Calculated properties

gas-phase dissociative ionization e⁻ + B(CH2tBu)Cl2 → B(CH2tBu)Cl + Cl⁺ + 2 e⁻ by CCSD(T)//ωB97X-D3(BJ) (remark: not checked against measurements) -> reaction threshold energy from thermochemistry at 0 K 18.01 eV